Simulation summary

DD-PBE0 on HSE06 geometries gives a gallium-site vacancy paired with a beryllium substitutional on gallium in monoclinic Ga2O3 (charge -1, spin 1/2, on the Ga site with 4 O at a mean 1.84 Å and the Ga site with 6 O at a mean 2.00 Å, about C1 symmetry, nucleus: Ga with 5 O at 1.87 to 1.99 Å, part of the defect, 3.3 Å from the atom with the most spin) (remark: this charge is never the stable one; the ground state is unsure; the isotropic part lacks core polarization) an isotropic hyperfine parameter a(⁶⁹Ga) of -4.02 MHz and a ⁶⁹Ga anisotropic hyperfine parameter b (A∥ = a + 2b) of 0.36 MHz.